- trigonal CdN2Zr (P3m1): r2SCAN+D4 with independent particles and r2SCAN+D4's gap, where absorption reaches 1 per μm absorption onset (α = 1 μm⁻¹) 1.84 eV
- orthorhombic Mg2S4Ti (Cmmm): r2SCAN with independent particles and r2SCAN's gap, where absorption reaches 1 per μm absorption onset (α = 1 μm⁻¹) 0.88 eV
- orthorhombic germanium selenide (Cmc2_1): r2SCAN+rVV10 with independent particles and HSE06's gap, where absorption reaches 1 per μm (remark: by direct transitions alone, 0.46 eV above the indirect gap) absorption onset (α = 1 μm⁻¹) 1.75 eV
- cubic Cs2S5Sn2 (P-43m): r2SCAN+rVV10 with independent particles and HSE06's gap, where absorption reaches 1 per μm absorption onset (α = 1 μm⁻¹) 3.34 eV
- rhombohedral Na2P2Rb2Zn (R-3m), gap: HSE06, wavelength: 589, thickness: 500: r2SCAN with independent particles and HSE06's gap, where absorption reaches 1 per μm absorption onset (α = 1 μm⁻¹) 2.17 eV
- orthorhombic Al2BaSe4 (Cccm), gap: G0W0, wavelength: 230, thickness: 500: r2SCAN with independent particles and G0W0's gap, where absorption reaches 1 per μm (remark: by direct transitions alone, 0.31 eV above the indirect gap) absorption onset (α = 1 μm⁻¹) 5.12 eV
- KReP2 (P63/mmc): r2SCAN+rVV10 with independent particles and G0W0's gap, where absorption reaches 1 per μm (remark: by direct transitions alone, 0.09 eV above the indirect gap) absorption onset (α = 1 μm⁻¹) 1.14 eV
- hexagonal sodium sulfide (P6_3/mmc): r2SCAN+rVV10 with independent particles and HSE06's gap, where absorption reaches 1 per μm absorption onset (α = 1 μm⁻¹) 2.92 eV
- hexagonal Cl3Na4PZn (P6_3/mmc), gap: HSE06, wavelength: 589, thickness: 500: r2SCAN with independent particles and HSE06's gap, where absorption reaches 1 per μm absorption onset (α = 1 μm⁻¹) 2.45 eV
- K3Nb3O6(BO3)2 (P31m): r2SCAN with independent particles and HSE06's gap, where absorption reaches 1 per μm (remark: 0.64 eV above the gap) absorption onset (α = 1 μm⁻¹) 4.56 eV
- cubic Ba2GaO6Sb (Fm-3m): an independent-particle absorption spectrum (r2SCAN, shifted to HSE06's gap) absorption onset (α = 1 μm⁻¹) 2.56 eV, independent-particle electronic dielectric constant 4.17, variation of the optical absorption onset with polarisation 0.00 eV, computed optical absorption edge minus bandgap 0.41 eV
- trigonal Ba2H2NNa (P-3m1): r2SCAN+rVV10 with independent particles and r2SCAN+rVV10's gap, where absorption reaches 1 per μm (remark: by direct transitions alone, 0.16 eV above the indirect gap) absorption onset (α = 1 μm⁻¹) 1.56 eV
- triclinic BMo2O12Sb3 (P1), gap: G0W0, wavelength: 589, thickness: 500: r2SCAN with independent particles and G0W0's gap, where absorption reaches 1 per μm (remark: by direct transitions alone, 0.16 eV above the indirect gap) absorption onset (α = 1 μm⁻¹) 4.18 eV
- HgGaBSe4 (I-4), gap: G0W0, wavelength: 589, thickness: 500: r2SCAN+rVV10 with independent particles and G0W0's gap, where absorption reaches 1 per μm absorption onset (α = 1 μm⁻¹) 2.39 eV
- cubic Ba2IrNbO6 (Fm-3m), gap: HSE06, wavelength: 589, thickness: 500: r2SCAN+rVV10 with independent particles and HSE06's gap, where absorption reaches 1 per μm absorption onset (α = 1 μm⁻¹) 3.69 eV
- orthorhombic LiPSr (Pnma), gap: HSE06, wavelength: 589, thickness: 500: r2SCAN+rVV10 with independent particles and HSE06's gap, where absorption reaches 1 per μm absorption onset (α = 1 μm⁻¹) 2.37 eV
- double perovskite Ba2O6SbY (Fm-3m): an independent-particle absorption spectrum (r2SCAN, shifted to HSE06's gap) absorption onset (α = 1 μm⁻¹) 6.29 eV, independent-particle electronic dielectric constant 3.72, Abbe's number 46.4, variation of the optical absorption onset with polarisation 0.00 eV, computed optical absorption edge minus bandgap 0.56 eV
- orthorhombic As2Ba2Hg (Cmc2_1): an independent-particle absorption spectrum (r2SCAN+rVV10, shifted to HSE06's gap) absorption onset (α = 1 μm⁻¹) 0.85 eV, independent-particle electronic dielectric constant 11.38, variation of the optical absorption onset with polarisation 0.15 eV, birefringence at 1310 nm 0.401, refractive index at 1310 nm 3.65, computed optical absorption edge minus bandgap 0.20 eV
- rhombohedral Al2MgSe4 (R-3m): r2SCAN+rVV10 with independent particles and HSE06's gap, where absorption reaches 1 per μm (remark: 1.08 eV above the gap) absorption onset (α = 1 μm⁻¹) 3.17 eV
- orthorhombic AuRbSe (Pmma): r2SCAN+rVV10 with independent particles and r2SCAN+rVV10's gap, where absorption reaches 1 per μm (remark: by direct transitions alone, 0.28 eV above the indirect gap) absorption onset (α = 1 μm⁻¹) 1.70 eV
- tetragonal CdF12Ge2K2 (P-4), gap: G0W0, wavelength: 193, thickness: 500: r2SCAN with independent particles and G0W0's gap, where absorption reaches 1 per μm (remark: 0.48 eV above the gap) absorption onset (α = 1 μm⁻¹) 10.62 eV
- orthorhombic potassium stannate (Pnma), gap: HSE06, wavelength: 589, thickness: 500: r2SCAN with independent particles and HSE06's gap, where absorption reaches 1 per μm absorption onset (α = 1 μm⁻¹) 4.08 eV
- orthorhombic CuKS3Ti (Pnma): an independent-particle absorption spectrum (r2SCAN, shifted to HSE06's gap) (remark: by direct transitions alone, 0.16 eV above the indirect gap) absorption onset (α = 1 μm⁻¹) 1.14 eV
- rhombohedral As2CaGa2 (R-3m): r2SCAN with independent particles and HSE06's gap, where absorption reaches 1 per μm (remark: by direct transitions alone, 0.48 eV above the indirect gap) absorption onset (α = 1 μm⁻¹) 0.87 eV